crystal & symmetry & case & functional & remark & result \\
\hline
β-Si$_{3}$N$_{4}$ (0001) surface holding 6.0 F atoms and 6.0 NH species per nm² & - & Al atom (in C4H10Al; bonded to 2 C, and to 2 F of the surface) of reacted AlEt3 (split into C4H10AlF (with F from the slab, on F) and C2H5 (on Si)), adsorbed at an areal density of 0.67/nm² & HSE06 ΔSCF on r²SCAN+rVV10 geometries & its lab check passed, but had no case like this; its calibration, in a metal, may not carry over; other products may be lower & Al 2p3/2 binding energy (referenced to the vacuum level of the adsorbate-free surface, calibrated to one measured line) 78.87 eV \\
interstitial H in amorphous In-Ga-Sn oxide (In:Ga:Sn = 4:1:1) & - & 155-atom sample no. 3 & DD-PBE0 + transition-state theory with r²SCAN prefactors & a learned potential made the glass; the activation energy is too high, to judge by measurements on In-Ga-Zn oxides; the highest saddle's energy is only estimated & activation energy for defect diffusion (charge +1, 100–400 °C) 1.29 eV; log10 of the pre-exponential factor of the diffusion coefficient in cm²/s, q = +1, from 100 to 400 °C -1.5 \\
an extra Mo atom in amorphous SiO2 of low density & - & mean over cells' lowest sites & r2SCAN & not checked against measurements; the glass is a bond-switching model & double donor level (+2/+1) above E$_{v}$ 2.30 eV; donor level (+1/0) above E$_{v}$ 3.63 eV \\
the reaction CH2CHNH2* → CHCHNH2* + H* on Al-terminated NiAl(100) & - & - & rev-vdW-DF2 & - & carbon-hydrogen distance in the activated complex (bond being broken) 1.85 Å; magnitude of the TS imaginary frequency with the slab atoms held fixed 883 cm⁻¹; net Bader charge of the adsorbate at the transition state -2.11 e; ΔZPE‡ (forward) -0.17 eV \\
anatase TiO$_{2}$ with 4 P_Ti + 1 Ti vacancy per 16 f.u. & - & energetically preferred among sampled configurations, mechanically free, P1 structure, axes a ≤ b of the anatase parent cell & LDA & the same calculation in PBEsol on the r2SCAN+rVV10 structure missed its lab check & electronic contribution to the permittivity along a 5.13; bb component of the electronic dielectric tensor 4.62; ε$_{∞}$ along c 4.60 \\
intermediate in the aqueous cleavage of the Si-N bond of Si(OH)3-NHSi(OH)3 (a cluster model of silicon nitride) by H3PO4 with H3O⁺ & - & 3 further explicit waters, etchant at 1 mol/L, its parts already together, associative path; at this point: adduct & ωB97M-V/SMD//B3LYP-D4 & - & Si–N(leaving group) Wiberg bond index 0.39; IAO-derived charge of the silicon center 1.86 e; leaving-nitrogen IAO charge -0.97 e \\
exchange reaction Mo(CH$_{3}$)$_{2}$Cl$_{2}$(g) + Al(CH$_{3}$)$_{3}$(g) → Mo(CH$_{3}$)$_{3}$Cl(g) + Al(CH$_{3}$)$_{2}$Cl(g) & - & - & PW6B95-D3(BJ)//ωB97X-D3(BJ) & not checked against measurements & heat of reaction ΔH at 298 K -24.9 kJ mol⁻¹ \\
abstraction Al(C$_{2}$H$_{5}$)$_{3}$(g) + Br(g) → Al(C$_{2}$H$_{4}$)(C$_{2}$H$_{5}$)$_{2}$(g) + HBr(g) & - & - & ωB97M-V//ωB97X-D3(BJ) & - & heat of reaction ΔH at 298 K 1.5 kJ mol⁻¹; reaction free energy ΔG at 100 °C and 1 bar -6.0 kJ mol⁻¹; reaction free energy ΔG at 200 °C and 1 bar -9.0 kJ mol⁻¹; reaction free energy ΔG at 300 °C and 1 bar -12.2 kJ mol⁻¹; reaction free energy ΔG at 400 °C and 1 bar -15.5 kJ mol⁻¹ \\
PtF$_{6}$ adsorbed on Si-terminated PtSi(011) (axes b < a < c) carrying 5.7 preadsorbed I per nm² & - & 1.58 nm² surface supercell & RPBE//rev-vdW-DF2 & the same calculation in rev-vdW-DF2 missed its lab check on clean surfaces; the surface itself rearranges; includes a transfer of charge that depends on the cell, and is probably overstated; an adsorbed state may be short-lived; only a state on top of the layer, and a chemisorbed one may have been missed & energy of adsorption (negative = exothermic) -1.46 eV \\
α-aluminum(III) oxide & R$\bar{3}$c, #167 & Ni at an interstitial site, charge +3, spin 1/2, about Ci symmetry, nucleus: Al with 6 O at 1.82 to 2.06 Å, 3.72 Å from the atom with the most spin, mean of 2 alike & r²SCAN on HSE06 geometries & - & quadrupole coupling constant C$_{Q}$(²⁷Al) 3.09 MHz; net unpaired spin inside the atomic Voronoi polyhedron 0.003 electrons \\
substitutional C on an O site with added H near the amorphous Al$_{2}$O$_{3}$/amorphous In$_{3}$GaZn$_{2}$O$_{8}$ interface & - & d$_{int}$ = 5.3 Å (in a-In$_{3}$GaZn$_{2}$O$_{8}$, from interface #1) & r2SCAN & one site in one model; includes a wider rearrangement of the stack; an unsure charge correction; the passivant doesn't stay bonded at the defect; its depth differs with its charge; not checked against measurements & binding energy E$_{b}$ referenced to an isolated H atom, positive for a bound state, for the Fermi level at the valence band maximum of amorphous In$_{3}$GaZn$_{2}$O$_{8}$ 4.37 eV; detachment energy of hydrogen as a free atom when the Fermi level lies at midgap of amorphous In$_{3}$GaZn$_{2}$O$_{8}$ 3.77 eV; binding energy with respect to atomic H (positive = exothermic binding) at E$_{F}$ = E$_{C}$ of amorphous In$_{3}$GaZn$_{2}$O$_{8}$ 3.18 eV \\
gas-phase dissociative ionization e⁻ + Si(OMe)3(dmae) → Si(OMe)3⁺ + dmae + 2 e⁻ & - & dmae: 2-dimethylaminoethoxo & ωB97M-V//ωB97X-D3(BJ) & not checked against measurements & minimum energy thermochemically required for the reaction at 0 K 11.36 eV \\
reaction Ni(iPr-dad)2* → Ni(CH3CH(CH3)NCHCHNC(CH3)CH3)(iPr-dad)* + H* on Ni/Si-terminated NiSi(111) precovered with 2.6 H per nm² & - & 1.54 nm² cell, iPr-dad: 1,4-diisopropyl-1,4-diazabutadiene & harmonic transition-state theory on RPBE//rev-vdW-DF2 & any barrier to entering the layer is left out; may be too fast, as any rise to the separated fragments isn't counted & log10 γ (reaction probability per gas-phase collision with the surface, no blocking by the layer, 300 °C) -15.7 \\
amorphous Ga-Zn oxide (Ga:Zn = 1:2) & - & O atom (bonded to 2 Ga and 1 Zn; to 2 Ga and 2 Zn without the defect; 3.08 Å from the defect) at an O vacancy (charge +2; the missing O was bonded to 1 Ga and 2 Zn; nearest metals Ga at 1.9 Å, Zn at 2.6 Å, Zn at 3.0 Å, Ga at 3.0 Å and Zn at 3.6 Å) & r2SCAN & such values missed their lab check; a learned potential made the glass & ¹⁷O quadrupole coupling C_Q (eQV_zz/h) 5.49 MHz; electric field gradient asymmetry parameter 0.54 \\
Si & Fd-3m & Rh on Si's site at the Frank partial of vacancy type, Burgers vector 1/3⟨111⟩, line along ⟨110⟩, fault plane (111), core structure: 5/7 ring, with every atom fourfold, one defect per 15.4 Å of line & HSE06 on r²SCAN geometries & the same calculation in r2SCAN missed its lab check & segregation energy from the bulk (charge state +1) to the dislocation core (charge state 0), Fermi level at mid-gap, sign chosen so that positive means attraction 1.61 eV; defect–dislocation binding energy for q = +1, positive for attraction 1.39 eV; defect–dislocation binding energy for q = 0, positive for attraction 1.62 eV; defect–dislocation binding energy for q = -1, positive for attraction 1.76 eV \\
atomic nitrogen adlayer on the θ-CuAl$_{2}$(101) surface with Al/Cu termination & - & 1.41 nm² surface supercell & r²SCAN+rVV10//rev-vdW-DF2 & not checked against measurements; the surface itself rearranges; may be far too high, as forms that rebuild the surface were set aside & average formation energy per adsorbate at a coverage of 10.7 nm⁻², relative to gas-phase N$_{2}$ -1.16 eV; average formation energy per adsorbate at a coverage of 11.4 nm⁻², relative to gas-phase N$_{2}$ -1.11 eV; average formation energy per adsorbate at a coverage of 12.1 nm⁻², relative to gas-phase N$_{2}$ -1.11 eV \\
α-cristobalite SiO$_{2}$(101) terminated by 4.9 non-geminal single silanol groups per nm² & - & reaction O-Mg(C5H5)* + O3 → O-Mg(C5H5O3)* (oxidant's insertion; following O-H* + MgCp2 → O-Mg(C5H5)* + CpH; the grafted Mg is bonded to one O and one OH of the surface), surface cell area 1.63 nm² & r²SCAN+rVV10 & not checked against measurements; a barrierless path may exist; a higher saddle may lie on the way; a spin crossing wasn't calculated; one determinant describes ozone poorly; other bonds change too; the saddle covers only part of the step; the saddle may be that of another motion & reaction barrier referenced to the starting point of the path 0.13 eV; E$_{TS}$ relative to separated reactants -2.14 eV \\
gas-phase dissociation LaCl2(NEt2)⁻ → LaCl2 + NEt2⁻ & - & - & ωB97M-V//ωB97X-D3(BJ) & not checked against measurements & energy change on dissociation at 0 K 3.99 eV \\
a single B adatom on Pd(111) & - & - & PBEsol & the same calculation in r2SCAN+rVV10 missed its lab check on barriers & hopping barrier along the easiest diffusion direction 0.393 eV \\
zircon (ZrSiO$_{4}$) & - & B at an interstitial site, Δμ$_{i}$ = 0 for all elements, relative to the elemental phases & r²SCAN with HSE06 band edges & a lower state may be missing; an unsure finite-size correction; not checked against measurements & formation energy ΔE$_{f}$ with the Fermi level at the center of the bandgap 1.42 eV; favoured charge state with the Fermi energy at the middle of the band gap 3 e \\
In$_{2}$O$_{3}$ with an amorphous structure & - & O vacancy with one H 3.3 Å away (charge 0; as H on metal; the missing O was bonded to 3 In; the metals nearest to the vacant site are In at 1.6 Å, In at 2.1 Å, In at 2.4 Å, In at 3.1 Å and In at 3.8 Å) & HSE06 on r²SCAN geometries & not checked against measurements; a learned potential made the glass; this form is never the stable one in HSE06 & overall ESR hyperfine broadening from In, Ga and H nuclei (standard deviation σ) 224.5 mT; standard deviation of the full EPR spectrum due to In, Ga and H hyperfine splittings excluding the largest-contributing nucleus 140.2 mT; normalized participation ratio of the spin density (~180-atom cell) 0.054 \\
tetragonal (P42/nmc) ZrO2 with Ba on 3.12% of the cation sites and Ta on 6.25% of the cation sites & - & stress-free, one quasi-random Zr29Ta2BaO64 cell & HSE06 on r²SCAN+rVV10 geometries & not checked against measurements & highest occupied energy level vs. that of the polar Pca2_1 polymorph, aligned on the anions -0.21 eV; ΔE$_{C}$ relative to the polar Pca21 phase (aligned at the anions) 0.14 eV \\
H2O adsorbed on Mo(110) precovered with 6.2 I per nm² & - & 1.12 nm² cell & rev-vdW-DF2 & - & total net Bader charge summed over the adsorbate atoms -0.03 e; adsorption-induced work function change -0.13 eV; highest harmonic vibrational frequency of the adsorbate 3544 cm⁻¹ \\
a-In-Ga-O (cation ratio In:Ga = 3:1) & - & O atom (bonded to 4 In at 2.09 to 2.26 Å), non-defective cell, melt-quench realization 5 & LAK on r²SCAN geometries & such values missed their lab check; a learned potential made the glass & ¹⁷O quadrupole coupling C_Q (eQV_zz/h) -1.71 MHz \\